First-principles data

CrMn3Te8 (R-3m) by rVV10 -> a-axis lattice constant 7.712 Å, lattice parameter c 19.10 Å, ρ 6.267 g/cm^3, mean nearest-neighbour distance 2.713 Å, mean interlayer spacing ⟨d⟩ 6.367 Å
D022 NbAl3 (I4/mmm), Pd substituting for Al (site 1 of 2), 1 in 27 by DFT-PBEsol -> density of states within about 0.4 eV of the Fermi energy 0.335 states/eV per atom